tetragonal YB2C2 in P4/mbm, wavelength: 633, thickness: 10 / r2SCAN, for the best-conducting or the mean polarisation / energy of the lowest plasmon for the best-conducting or the mean polarisation: 1.66 eV